{"formula": "MnRh3Ga2", "sg": "P-3m1", "case": "neutral Mn-on-Rh antisite (next to 6 Ga and 2 Mn), 36-atom cell, from the pure elements", "xc": "AM05", "remark": "doubtful: it includes the strain energy of another functional's geometry", "defect formation enthalpy ΔH_f [eV]": 1.49}
{"formula": "MgCd2S2Se", "sg": "Imm2", "case": "(100) slab, 10.4 Å film", "xc": "PBEsol+D3", "VBM depth below vacuum [eV]": 6.07}
{"formula": "Ni2HfGe2", "sg": "I4/mmm", "xc": "SevenNet-0 (machine-learned potential)", "G_Hill [GPa]": 25.74, "aggregate Young's modulus Y (VRH) [GPa]": 73.31, "elastic tensor component C11 [GPa]": 170.7, "elastic tensor component C12 [GPa]": 145.4, "elastic tensor component C13 [GPa]": 156.3, "elastic tensor component C33 [GPa]": 215.0}
{"formula": "Sn3Ge2", "sg": "R3m", "xc": "PET-OMAD-S (machine-learned potential)", "formation energy per atom [eV atom⁻¹]": 0.04}